[r²SCAN+rVV10] fluorinated (0001)-oriented α-phase Al2O3 with 15.3 bridging F nm⁻², loaded with 5.8 HF nm⁻², 1.37 nm² surface cell (remark: a rebuilt layer, which a real surface needn't reach; from a provisional projection): mean F-Al ICOHP (added F bonded to 1 Al) = -6.71 eV, mean F-Al bond order ICOBI (added F bonded to 1 Al) = 0.50